DFT results

Ni<sub>4</sub>Zn (I4/m), (1 0 0) slab, 8.3 Å thick layer by optPBE-vdW → computed E<sub>g</sub> 0.00 eV